When trigonal TlCdSbBr6 (P312, No. 149) is calculated with GGA-PBEsol, the lowest zone-centre optic mode frequency (negative when imaginary) is 19.05 cm^-1, the orientationally averaged electronic relative permittivity εr,∞ is 4.764 and the mean long-wavelength refractive index is 2.183. When trigonal Ag2CuAl3 (P3m1, No. 156) is calculated with PET-MAD-S 1.6 (machine-learned potential), the lowest zone-centre optic mode frequency (negative when imaginary) is 42.25 cm^-1. When tetragonal xenon difluoride (XeF2) (I4/mmm, No. 139) (under 8 GPa) is calculated with rVV10, the lowest zone-centre optic mode frequency (negative when imaginary) is 193.4 cm^-1. When cubic NbRhCoCu (F-43m, No. 216) is calculated with GGA-PBEsol, the lowest zone-centre optic mode frequency (negative when imaginary) is 190.3 cm^-1. When tetragonal MgLi2SiS4 (I-42m, No. 121) is calculated with PET-OMat-S (machine-learned potential), the lowest zone-centre optic mode frequency (negative when imaginary) is 123.6 cm^-1. When trigonal Nb2W4C3N3 (P3m1, No. 156) is calculated with HSE, the lowest zone-centre optic mode frequency (negative when imaginary) is 79.06 cm^-1. When tetragonal Mg2ScO4 (I4/mmm, No. 139) is calculated with MACE-MPA-0 (machine-learned potential), the lowest zone-centre optic mode frequency (negative when imaginary) is -229.7 cm^-1. We ran GGA-PBEsol on anatase-type zirconia and found that its lowest zone-centre optic mode frequency (negative when imaginary) is 123.1 cm^-1, its orientationally averaged electronic relative permittivity εr,∞ is 4.476, its mean long-wavelength refractive index is 2.116 and its birefringence n∥ − n⊥ relative to the optic axis is -0.048. When ZrO2 (baddeleyite, P21/c) is measured, the size of the birefringence is 0.07 (greatest minus least index). When ZrO2 (phase not stated) is measured, the electronic permittivity is 4.8 (from refractive index squared) and the refractive index is 2.13. We ran r2SCAN+D3(BJ) on CO2-III (Cmce) and found that its lowest zone-centre optic mode frequency (negative when imaginary) is 60.98 cm^-1. When Sc2InAuSe4 (P2/m) is calculated with PET-MAD-S 1.6 (machine-learned potential), the lowest zone-centre optic mode frequency (negative when imaginary) is -34.79 cm^-1. We ran HSE on tetragonal Ti3NbFe2 (P4/mmm, No. 123) and found that its lowest zone-centre optic mode frequency (negative when imaginary) is 132.4 cm^-1. When tetragonal Ta2Pt (I4/mmm, No. 139) is calculated with EAM (force field) (remark: doubtful: it relaxed to a cell whose proportions differ from the given one's by over 8%), the lowest zone-centre optic mode frequency (negative when imaginary) is 56.29 cm^-1. When tetragonal Ba2Cu4Zn3Ga (P-4m2, No. 115) is calculated with SevenNet-0 (machine-learned potential), the lowest zone-centre optic mode frequency (negative when imaginary) is 11.45 cm^-1. When trigonal PbCa2CuSi2O8 (P-3m1, No. 164) is calculated with MACE-MPA-0 (machine-learned potential), the lowest zone-centre optic mode frequency (negative when imaginary) is -161.1 cm^-1. We ran CHGNet 0.3.0 (machine-learned potential) on tetragonal PbSbNO2 (P4/mmm, No. 123) and found that its lowest zone-centre optic mode frequency (negative when imaginary) is -272.2 cm^-1. When orthorhombic CoPtZrSi2 (F222, No. 22) is calculated with PET-OMat-S (machine-learned potential), the lowest zone-centre optic mode frequency (negative when imaginary) is 71.90 cm^-1. When hexagonal titanium monoselenide (TiSe) (P63/mmc, No. 194) (in the TiPo lattice) is calculated with r²SCAN, the lowest zone-centre optic mode frequency (negative when imaginary) is -65.56 cm^-1. We ran MACE-MPA-0 (machine-learned potential) on EuMg5 (F-43m) and found that its lowest zone-centre optic mode frequency (negative when imaginary) is 90.38 cm^-1. We ran MACE-MPA-0 (machine-learned potential) on trigonal Pb3SrTa2S9 (P-3m1, No. 164) and found that its lowest zone-centre optic mode frequency (negative when imaginary) is -121.7 cm^-1. When tetragonal AgCu2ZrSe4 (I-42m, No. 121) is calculated with SevenNet-l3i5 (machine-learned potential), the lowest zone-centre optic mode frequency (negative when imaginary) is 31.14 cm^-1. We ran AM05 on tetragonal RbMgNaTe2 (I-4m2, No. 119) and found that its lowest zone-centre optic mode frequency (negative when imaginary) is 33.48 cm^-1. When orthorhombic Nb4Zn (Fmmm, No. 69) is calculated with MACE-MPA-0 (machine-learned potential), the lowest zone-centre optic mode frequency (negative when imaginary) is 62.08 cm^-1. When monoclinic Cs2UO2I4 (C2/m, No. 12) is calculated with MACE-MPA-0 (machine-learned potential), the lowest zone-centre optic mode frequency (negative when imaginary) is 23.40 cm^-1. We ran rev-vdW-DF2 on montroydite (mercuric oxide) (+1.5% strain along the [100] axis, no transverse cell relaxation) and found that its lowest zone-centre optic mode frequency (negative when imaginary) is 37.06 cm^-1. We ran SevenNet-0 (machine-learned potential) on tetragonal WCo2Pt (P4/mmm, No. 123) and found that its lowest zone-centre optic mode frequency (negative when imaginary) is 61.16 cm^-1. We ran GGA-PBEsol on Tl2NaSmCl6 (Fm-3m) and found that its lowest zone-centre optic mode frequency (negative when imaginary) is -71.29 cm^-1. We ran EAM (force field) on Fe2PdNi5 (Pmmm) and found that its lowest zone-centre optic mode frequency (negative when imaginary) is 125.2 cm^-1. When orthorhombic Pb3Cu2O5 (Immm, No. 71) is calculated with SevenNet-l3i5 (machine-learned potential), the lowest zone-centre optic mode frequency (negative when imaginary) is -138.9 cm^-1. We ran GGA-PBEsol on trigonal Sr3Ag2Zn2Sb4 (P-3m1, No. 164) and found that its lowest zone-centre optic mode frequency (negative when imaginary) is 25.62 cm^-1. We ran MACE-MPA-0 (machine-learned potential) on tetragonal CoPd4Al5 (P4/mmm, No. 123) and found that its lowest zone-centre optic mode frequency (negative when imaginary) is 60.53 cm^-1. When trigonal LaRuN2 (P3121, No. 152) is calculated with MACE-MPA-0 (machine-learned potential), the lowest zone-centre optic mode frequency (negative when imaginary) is 70.02 cm^-1. We ran PET-MAD-S 1.6 (machine-learned potential) on monoclinic Sc6Sb4SeS (C2, No. 5) and found that its lowest zone-centre optic mode frequency (negative when imaginary) is 70.10 cm^-1.